CsKIn2Pb2 (space group P4mm) was studied in hybrid DFT (HSE06) (remark: doubtful), where its density of electronic states g(E) within roughly 0.4 eV on either side of the Fermi level equals 0.162 states/eV per atom.
A neutral W-on-Mo antisite in W2MoN3 (space group C2) (36-atom cell) was studied in hybrid DFT (HSE06), where its density of electronic states g(E) within roughly 0.4 eV on either side of the Fermi level equals 0.446 states/eV per atom.